Computed values

At the HSE06 level, strontium platinum silicide (SrPt₃Si₂) [P6/mmm, No. 191] shows an average volume per atom of 17.4 Å³/atom.